r²SCAN predicts that SnC (P42/mnm) has a density of 6.432 g/cm³, a mean distance to the nearest neighbour of 2.158 Å, a lattice constant a of 6.152 Å, a lattice constant c of 3.567 Å and a mean distance from the Sn site to its 4 nearest neighbours of 2.187 Å.
r²SCAN gives ordered Zr0.75Ti0.25CoSi (I4mm) a density of 6.390 g/cm³, a mean distance to the nearest neighbour of 2.439 Å, a lattice constant a of 5.241 Å, a lattice constant c of 12.67 Å, a mean distance from Zr to its 9 nearest neighbours of 2.776 Å and a mean distance from Ti to its 9 nearest neighbours of 2.735 Å.
r²SCAN gives rocksalt MgSe (Fm-3m) a density of 4.205 g/cm³, a mean distance to the nearest neighbour of 2.732 Å, a lattice constant a of 5.464 Å and a shortest distance from Mg to another atom of 2.732 Å. In the lab, it shows a density of 4.21 g/cm³ (rock salt) and a = 5.462 Å (rock salt).
r²SCAN gives MoRuNiAl (F-43m) a density of 8.687 g/cm³, a mean distance to the nearest neighbour of 2.599 Å, a lattice constant a of 6.001 Å and a mean distance from the Mo site to its 8 nearest neighbours of 2.599 Å.
r²SCAN gives Pb2Nb2O7 (C2/m) a density of 7.064 g/cm³, a mean distance to the nearest neighbour of 1.941 Å, a lattice constant a of 8.059 Å, a lattice constant b of 7.573 Å, a lattice constant c of 5.509 Å and a β of the conventional cell of 95.23 °.
r²SCAN predicts that Sc3In3SnGe2Al3 (P-1) has a density of 5.716 g/cm³, a mean distance to the nearest neighbour of 2.882 Å, a lattice constant a of 5.867 Å, a lattice constant b of 6.229 Å, a lattice constant c of 7.460 Å and a mean distance from Sn to its 12 nearest neighbours of 3.074 Å.
GGA-PBEsol gives BaSr2As2 (P-3m1) a density of 4.392 g/cm³, a mean distance to the nearest neighbour of 3.145 Å, a lattice constant a of 5.094 Å, a lattice constant c of 7.778 Å and a mean distance from the As site to its 8 nearest neighbours of 3.424 Å.
HSE gives ordered In0.25Ga0.25Al0.5P0.5Sb0.5 (P2) a density of 4.373 g/cm³, a mean distance to the nearest neighbour of 2.497 Å, a lattice constant a of 5.890 Å, a lattice constant b of 5.934 Å, a lattice constant c of 5.910 Å and a β of the conventional cell of 90.36 °.
r²SCAN predicts that infinite-layer SrCuO2 (P4/mmm) has a density of 5.780 g/cm³, a mean distance to the nearest neighbour of 2.116 Å, a lattice constant a of 3.906 Å, a lattice constant c of 3.449 Å and a mean distance from the Sr site to its 8 nearest neighbours of 2.605 Å. Experiment gives SrCuO2 (P4/mmm) a = 3.925 Å (synthesised at high pressure and temperature). Experiment gives SrCuO2 (Cmcm) a density of 5.32 g/cm³ (single crystal, X-ray density).
r²SCAN gives LiCaN (P42/mmc) a density of 2.189 g/cm³, a mean distance to the nearest neighbour of 2.094 Å, a lattice constant a of 3.796 Å, a lattice constant c of 6.424 Å and a mean distance from the Ca site to its 4 nearest neighbours of 2.486 Å.
r²SCAN predicts that MgHfZrAg (P4mm) has a density of 7.956 g/cm³, a mean distance to the nearest neighbour of 2.943 Å, a lattice constant a of 3.193 Å, a lattice constant c of 8.228 Å and a mean distance from the Ag site to its 8 nearest neighbours of 2.920 Å.
r²SCAN gives zinc-blende InSb (F-43m) (+1.2% uniaxial strain along [110]) a density of 5.544 g/cm³, a mean distance to the nearest neighbour of 2.840 Å, a shortest distance from In to its first shell of neighbours of 2.840 Å, a longest distance from In to its first shell of neighbours of 2.849 Å and a mean transverse strain of -0.309 %. In the lab, unstrained InSb (zincblende, F-43m) shows a density of 5780 kg/m³ (298 K).
GGA-PBEsol gives Pb3Zn2SeTe4 (R3m) a density of 8.014 g/cm³, a mean distance to the nearest neighbour of 2.980 Å, a lattice constant a of 4.255 Å, a lattice constant c of 53.20 Å and a mean distance from the Zn site to its 6 nearest neighbours of 2.892 Å.
GGA-PBEsol predicts that Zn3Al (Imm2) has a density of 6.203 g/cm³, a mean distance to the nearest neighbour of 2.654 Å, a lattice constant a of 2.669 Å, a lattice constant b of 9.752 Å, a lattice constant c of 4.590 Å and a mean distance from the Zn site to its 12 nearest neighbours of 2.770 Å.
HSE predicts that Ba2ZrSnO6 (Fm-3m) has a density of 6.725 g/cm³, a mean distance to the nearest neighbour of 2.243 Å, a lattice constant a of 8.308 Å, a mean distance from Sn to its 6 nearest neighbours of 2.067 Å and a mean distance from Zr to its 6 nearest neighbours of 2.087 Å.
r²SCAN gives Mg4Se3Te (Cm) a density of 3.417 g/cm³, a mean distance to the nearest neighbour of 2.603 Å, a lattice constant a of 15.80 Å, a lattice constant b of 4.314 Å, a lattice constant c of 7.456 Å and a β of the conventional cell of 118.0 °.
r²SCAN gives AgCuHgSnSe4 (I-4) a density of 6.355 g/cm³, a mean distance to the nearest neighbour of 2.493 Å, a lattice constant a of 6.009 Å, a lattice constant c of 11.67 Å and a mean distance from the Sn site to its 4 nearest neighbours of 2.582 Å.
r²SCAN predicts that PtAs2 (C2/c) has a density of 9.504 g/cm³, a mean distance to the nearest neighbour of 2.428 Å, a lattice constant a of 7.324 Å, a lattice constant b of 6.158 Å, a lattice constant c of 6.171 Å and a β of the conventional cell of 120.0 °. In experiments on PtAs2 (sperrylite, Pa-3), the density is 10.6 g/cm³ (printed as specific gravity).
r²SCAN predicts that PbHg2ZnTe3S (Pmm2) has a density of 6.702 g/cm³, a mean distance to the nearest neighbour of 2.663 Å, a lattice constant a of 4.590 Å, a lattice constant b of 9.065 Å, a lattice constant c of 6.482 Å and a mean distance from Te to its 4 nearest neighbours of 2.837 Å.
r²SCAN predicts that D019 Ti3Ga (P63/mmc) has a density of 5.479 g/cm³, a mean distance to the nearest neighbour of 2.784 Å, a lattice constant a of 5.685 Å, a lattice constant c of 4.620 Å and a mean distance from the Ga site to its 12 nearest neighbours of 2.827 Å. In experiments on it, a = 5.741 Å (D0_19 (Ni3Sn type)).
HSE predicts that Rb2PdClF2Br (Amm2) has a density of 3.823 g/cm³, a mean distance to the nearest neighbour of 2.379 Å, a lattice constant a of 4.076 Å, a lattice constant b of 10.89 Å, a lattice constant c of 8.425 Å and a mean distance from F to its nearest neighbour of 1.973 Å.
r²SCAN gives Ca2ZrTiN4 (P4mm) a density of 3.890 g/cm³, a mean distance to the nearest neighbour of 2.059 Å, a lattice constant a of 3.859 Å, a lattice constant c of 7.888 Å and a mean distance from the Ca site to its first shell of neighbours of 2.954 Å.
r²SCAN predicts that Mg2Ge2PSb3 (C2) has a density of 4.262 g/cm³, a mean distance to the nearest neighbour of 2.515 Å, a lattice constant a of 13.14 Å, a lattice constant b of 6.320 Å, a lattice constant c of 6.200 Å and a β of the conventional cell of 116.7 °.
r²SCAN gives LiNaGeF6 (P312) a density of 3.380 g/cm³, a mean distance to the nearest neighbour of 1.883 Å, a lattice constant a of 5.032 Å, a lattice constant c of 4.851 Å and a mean distance from the Na site to its 6 nearest neighbours of 2.311 Å.